harmonic transition-state theory on RPBE//rev-vdW-DF2 predicts that the reaction Ru(chd)(CO)2* → Ru(chd)(CO)* + CO* on Al/Ru-terminated RuAl(110) (chd: 1,3-cyclohexadiene) (remark: no saddle was found on the path) has a decadic logarithm of the forward rate coefficient in s⁻¹ at 200 °C of 11.6, a decadic logarithm of the forward rate coefficient in s⁻¹ at 300 °C of 12.0, a decadic logarithm of the forward rate coefficient in s⁻¹ at 400 °C of 12.3 and a log10 of the site-normalized backward rate constant in s⁻¹ at unit coverages, 300 °C of 7.9.

harmonic transition-state theory on optB88-vdW//rev-vdW-DF2 predicts that the decomposition of surface-bound MoO2Br2 to surface-bound MoOBr2 and O on Mo(321) with 6.3 coadsorbed Br atoms per nm² (1.11 nm² cell) (remark: the same calculation in rev-vdW-DF2 missed its lab check on clean surfaces' barriers; the layer rearranges into a higher form than its reference, and a lower one may exist; may be too fast, as any rise to the separated fragments isn't counted) has a decadic logarithm of the forward rate coefficient in s⁻¹ at 200 °C of 6.8, a decadic logarithm of the forward rate coefficient in s⁻¹ at 300 °C of 7.8, a decadic logarithm of the forward rate coefficient in s⁻¹ at 400 °C of 8.4 and a log10 of the reactive sticking coefficient at 300 °C, neglecting site blocking by the layer of 0.0.